ordered Mg0.5Zn0.5Al2 (space group Cmc21, orthorhombic) was studied in r²SCAN, where its elastic constant (C44) equals 34.9 GPa, its elastic constant (C55) equals 39.8 GPa and its elastic constant (C66) equals 32.5 GPa.
Within r²SCAN, Sc2Mn2Si2C (space group C2/m, monoclinic) is found to have a log moment slope with log volume of 2.33 and a hydrostatic bulk modulus of 135 GPa.
Within r²SCAN, NaCuThS3 (space group Cmcm, orthorhombic) is found to have a shear modulus of 19.2 GPa, a Young's modulus of 49.4 GPa, a Poisson ratio of 0.29, a density of 5.06 g/cm³, a hydrostatic bulk modulus of 33.9 GPa and a universal anisotropy index of 3.9.
Within HSE06, Rb3SrNp2O9 (space group P-3m1) is found to have a theoretical band gap of 2.38 eV.
C9H4Br3N (space group P21/c) was studied in r2SCAN+rVV10, where its mean electron effective mass equals 9.00 m_e.
gamma-Au5Zn8 (space group I-43m, cubic) was studied in r²SCAN, where its colour CIELAB (L*) equals 88, its colour CIELAB (a*) equals -1, its colour CIELAB (b*) equals 2 and its colour CIELAB (C*) equals 2.
Ag3SnSe2S2 (space group C2) was studied in r2SCAN+rVV10, where its elastic constant (C11) equals 76.2 GPa, its elastic constant (C12) equals 56.5 GPa, its elastic constant (C13) equals 49.4 GPa, its elastic constant (C22) equals 62.7 GPa, its elastic constant (C23) equals 53.8 GPa and its elastic constant (C33) equals 68.6 GPa.
Within r²SCAN, MgNbNi2 (space group Fm-3m, cubic) is found to have a formation energy of -0.12 eV/atom.
ThPuO4 (space group R-3m, rhombohedral) was studied in r²SCAN, where its energy above hull equals 16 meV/atom, its cohesive energy equals 7.29 eV/atom, its density equals 10.74 g/cm³ and its formation energy with spin-orbit coupling equals -3.884 eV/atom.
Within r2SCAN+U, Ba2CaCuFe2F14 (space group C2/c) is found to have a shear modulus of 29.5 GPa, a Young's modulus of 75.5 GPa, a Poisson ratio of 0.28, a density of 4.58 g/cm³, a hydrostatic bulk modulus of 56.9 GPa and a universal anisotropy index of 0.16.
YCuSnTeSe2 (space group Cmcm, orthorhombic) was studied in r2SCAN+rVV10, where its field gradient Vzz (Sn) equals 4.05 ×10²¹ V/m², its field gradient's asymmetry (Sn) equals 0.37, its field gradient Vzz (Te) equals -18.4 ×10²¹ V/m², its field gradient's asymmetry (Te) equals 0.51, its field gradient Vzz (Se) equals 6.86 ×10²¹ V/m² and its field gradient's asymmetry (Se) equals 0.58.
Y8C3Se3S (space group R-3m, rhombohedral) was studied in r²SCAN, where its interband ε2 (0.5 eV) equals 20, its interband ε2 (0.75 eV) equals 11, its interband ε2 (1 eV) equals 7.9, its interband ε2 (1.25 eV) equals 6.5, its interband ε2 (1.5 eV) equals 4.4 and its interband ε2 (2 eV) equals 8.5.
Within r2SCAN+U+rVV10, TlMgMnBr5 (space group C2/c) is found to have a volume of 30.7 Å³/atom.
RbCdUBr6 (space group P-31c) was studied in r2SCAN+U, where its volume equals 39.5 Å³/atom.
KSrGeCl5 (space group C2/c) was studied in r2SCAN+rVV10, where its electron density of states mass equals 3.1 m_e, its effective density of conduction states at 300 K equals 1.4e+20 per cm³, its distance to the next conduction band equals 0.03 eV, its hole mass equals 2.7 m_e, its hole density of states mass equals 9.8 m_e and its effective density of valence states at 300 K equals 7.7e+20 per cm³.
Ti5Fe4In (space group P4/mmm, tetragonal) was studied in r²SCAN, where its colour CIELAB (L*) equals 76, its colour CIELAB (a*) equals 0.00, its colour CIELAB (b*) equals 2 and its colour CIELAB (C*) equals 2.
Within r²SCAN, Ti4SnSiC2 (space group P-6m2) (remark: metallic, and in good metals electrons carry most of the heat) is found to have an electronic thermal conductivity by Wiedemann Franz at 300 K of 35 W/(m K), a bulk over shear modulus of 1.41, a longitudinal sound speed of 7.55 km/s, a transverse sound speed of 4.55 km/s, a mean sound speed of 5.04 km/s, a Debye temperature of 624 K and a minimum lattice thermal conductivity of 1.6 W/(m K).
rock-salt RbI (space group Fm-3m) was studied in r2SCAN shifted to the HSE06 gap with spin–orbit coupling, where its onset of direct absorption at 10 per μm equals 5.56 eV, its direct absorption at 589 nm equals 0.00 per μm and its efficiency of an ideal solar cell 0.5 μm thick by direct absorption equals 0.0 %.
Within r2SCAN+U+rVV10, NiSbO2Cl (space group P21/m, monoclinic) is found to have a hole mass (at 11° from c) of 0.55 m_e, a hole mass (along b) of 1.1 m_e and a hole mass (at 11° from the normal to the bc plane) of 8.1 m_e.
Zn2GeSiN4 (space group I-4) was studied in r²SCAN, where its elastic constant (C11) equals 300 GPa, its elastic constant (C12) equals 144 GPa, its elastic constant (C13) equals 161 GPa, its elastic constant (C33) equals 287 GPa, its elastic constant (C44) equals 165 GPa and its elastic constant (C66) equals 152 GPa.
Within r2SCAN+rVV10, C8H12Br4 (space group P21/c) is found to have an elastic constant (C44) of 6.0 GPa, an elastic constant (C55) of 8.8 GPa, an elastic constant (C66) of 9.2 GPa, an elastic constant (C15) of 0.2 GPa, an elastic constant (C25) of -0.9 GPa and an elastic constant (C35) of 2.4 GPa.
Mn2VSe4 (space group C2/m) was studied in r²SCAN, where its mean Bader basin volume (Mn) equals 11.7 Å³, its mean Bader basin volume (V) equals 11.0 Å³ and its mean Bader basin volume (Se) equals 27.2 Å³.
Within r2SCAN+rVV10, Ba3InP3 (space group Pnma, orthorhombic) is found to have a distance to the next valence band of 0.00 eV.
Within r²SCAN, ordered Zr0.5Ti0.5Cu (space group Fm-3m, cubic) is found to have a magnetisation of 0.33 T and a spin polarisation at Fermi level of -17 %.